DFT results

MgO (space group Fm-3m), PKA on the Mg sublattice, [0.39 -0.47 -1] recoil in a 184-atom cell at 0 K, 6-fold O coordination, launched 32° from the vector to a bonded neighbour, initial line of flight passing 1.1 Å from the O atom 1.8 Å ahead by r²SCAN molecular dynamics (remark: not checked against measurements) => stored energy E_stored of the relaxed displacement damage from a primary knock-on atom of 61.6 eV 9.42 eV